Calculated properties

rhombohedral AgF4Mn (space group No. 148) / PBE / volume per atom: 15.4 Å^3/atom
Ta3Mo2Ru3B2 (space group Amm2) / r2SCAN / D_calc: 12.92 g/cm^3 / formation energy ΔEcp relative to the most competing phases: 151 meV per atom / cohesive energy (E_coh): 7.02 eV atom⁻¹ / DOS at EF: 0.66 per eV per atom